Simulation summary

Compound & Symmetry & Theory & Electron effective mass m* [m_e] \\
\hline
Cs2TeN2 & R-3m & AM05 & 1.40 \\
BeMgCd₂Te₂Se₂ & Cmm2 & AM05 & 0.14 \\
BaSrZnB₂O₆ & Cm & DFT-PBEsol & 0.49 \\
Mg2CdHg2Te5 & R3m & HISS & 0.10 \\